Simulation summary

| Crystal | Symmetry | Theory | Remark | Formation enthalpy [eV per atom] |
|---|---|---|---|---|
| In2Ga2SeTe3 | Fmm2 | r²SCAN+rVV10 | doubtful: it includes the strain energy of another functional's geometry | -0.39 |
| CaNiSi2O6 | C2/c | PBE+U | - | -2.96 |
| NbMo3Te8 | P-6m2 | DFT-r2SCAN | doubtful: it includes the strain energy of another functional's geometry | -0.34 |
| Ca7Ni4Ge13 | P4/m | DFT-PBE | - | -0.51 |